Simulation summary

With DFT (r2SCAN), we obtain for ScZr4TiSi4 (scandium zirconium titanium silicide) (P4/m) a formation energy per atom of -0.88 eV atom⁻¹.

With DFT (r2SCAN), we obtain for intermetallic CoNiZn2 (P4/mmm) a formation energy per atom of -0.09 eV atom⁻¹.

Calculations on KGd(SO4)2·H2O (P21/c) with DFT (r2SCAN) yield a formation energy per atom of -2.01 eV atom⁻¹.

Calculations on MoCs2C2O4S5 (Pna21) with DFT (r2SCAN) yield a formation energy per atom of -1.12 eV atom⁻¹.